Computed values

Crystal	System	Method	Remark	Distance of the departing nitrogen atom from the attacked silicon atom [Å]	Si–Br_mol distance at the attacked Si [Å]	Interatomic distance between the reacting molecule's Br and the migrating H [Å]	N···H distance (leaving atom to transferred atom) [Å]
amorphous hydrogenated silicon-rich nitride (SiN:H) with 13 atomic percent hydrogen (simulation cell Si52N56H16)	reaction Si-N + HBr → Si-Br + H-N of one molecule with one Si-N bond, at one 1.73 Å bond picked as typical, with the attacked Si bonded to 1 H and 3 N, and the leaving N to 1 H and 2 Si at angles of 107° and 149° to the bond, in the product	r2SCAN+rVV10	the glass is a bond-switching model; the molecule falls apart with no barrier; the attacked bond doesn't fully break	1.90	2.57	2.47	1.03